DFT results

unsupported (111) nanosheet comprising 6 cationic layers of m-ZrO2 (P21/c), unpassivated, 49 Å² cell containing 2 Gd_Zr and 1 oxygen vacancy, dopants in the second cation layer from the surface
functional: PBEsol on r2SCAN+rVV10 geometries
remark: the same calculation in r2SCAN+rVV10 missed its lab check
segregation energy from the film's middle (negative if favorable): -0.556 eV per Gd